Q: What does DFT-PBEsol give for a (100)-oriented surface of Gd2Te3 (gadolinium sesquitelluride) in Pnma (17.9 Å film)?
A: The ionization energy is 4.9 eV.

Q: What does HISS+SOC give for a (001)-oriented surface of Rb2SbF5 (rubidium pentafluoroantimonate(III)) in Cmcm (13.6 Å film)?
A: The ionization energy is 7.4 eV.